DFT results

Task: estimate the HSE06 result for Mn1 Pt1 Se4 [P-1].
Answer: theoretical VBM–CBM gap 0.00 eV

Task: estimate the HSE06 result for As2 Mg1 Zn2 [P-3m1] (same cell size and shape as MgZn$_2$P$_2$).
Answer: theoretical VBM–CBM gap 0.80 eV

Q: What does MS2 give for Ca3 N6 W2 [I4/mmm] (-2.4% (001) biaxial strain)?
A: The theoretical VBM–CBM gap is 0.00 eV.

Task: estimate the SCAN result for C1 Cl1 O2 Pb1 [C2/m] (+1% (010) biaxial strain).
Answer: theoretical VBM–CBM gap 3.28 eV